Simulation summary

V<sub>4</sub>RuIr<sub>5</sub> in P4/mmm, No. 123 / r2SCAN / R at λ = 450 nm 65 % / R at λ = 550 nm 61 % / R at λ = 633 nm 62 % / R at λ = 650 nm 62 %
Na<sub>2</sub>Co(CO<sub>3</sub>)(SO<sub>4</sub>) in P2<sub>1</sub>, No. 4 / r2SCAN+U / m<sub>h</sub>* normal to the bc plane 9.7 m_e
MgTiPd2Cu2Al2 in P-4m2 / r2SCAN / reflectance trough wavelength 560 nm / dip reflectivity R<sub>dip</sub> 48 %
HfMo<sub>2</sub> in P6<sub>3</sub>/mmc, No. 194 / r2SCAN / Hf 5d partial density of states at the Fermi level per eV per Hf atom 0.46 / Mo 4d partial density of states at the Fermi level per eV per Mo atom 0.48
CsLuCr<sub>2</sub>O<sub>8</sub> in P-3m1, No. 164 / r2SCAN / electron eff. mass (ab plane) 1.6 m_e / electron effective mass along c 4.0 m_e
Y2Te3 in R-3 / r2SCAN+rVV10 / CBM effective mass 0.87 m_e
Bi<sub>4</sub>Nb<sub>2</sub>O<sub>11</sub> in P-1, No. 2 / r2SCAN shifted to the HSE06 gap / refractive index at 41° from [001] at a wavelength of 589 nm 2.42 / refractive index n at 28° from [010] (λ = 589 nm) 2.46 / n(589 nm) at 49° from the a axis 2.48
Cu<sub>4</sub>Au<sub>5</sub>Al in P4/mmm, No. 123 / r2SCAN / Cu 3d partial density of states at the Fermi level per eV per Cu atom 0.11 / Au 5d partial density of states at the Fermi level per eV per Au atom 0.080 / Al 3p partial density of states at the Fermi level per eV per Al atom 0.29
Li<sub>4</sub>Mg<sub>2</sub>HgTl in P-4m2, No. 115 / r2SCAN / σ<sub>abs</sub>/V for a small spherical nanoparticle in water at λ = 400–700 nm 21 μm²/μm³ / σ<sub>abs</sub>/V for a small spherical nanoparticle in water at λ = 700–1350 nm 3.3 μm²/μm³
SrAgBr<sub>6</sub> in P-1, No. 2 / r2SCAN+rVV10 shifted to the HSE06 gap / computed excess of the optical onset over the energy gap 0.11 eV / energy at which direct absorption first reaches 10 per micrometre 1.14 eV / optical absorption coefficient for vertical transitions at a wavelength of 589 nm 22 per μm / limiting efficiency of a 0.5-micrometre-thick solar cell based on the direct absorption spectrum 24.0 %
EuCoP<sub>2</sub>O<sub>7</sub> in P-1, No. 2 / r2SCAN+U / atomic volume 11.8 Å3/atom
CaIr<sub>2</sub>Ga<sub>2</sub> in P4/nmm, No. 129 / r2SCAN / second-order elastic constant C<sub>11</sub> 178 GPa / second-order elastic constant C<sub>12</sub> 91.6 GPa / second-order elastic constant C<sub>13</sub> 120 GPa / second-order elastic constant C<sub>33</sub> 188 GPa / second-order elastic constant C<sub>44</sub> 33.5 GPa / second-order elastic constant C<sub>66</sub> 41.6 GPa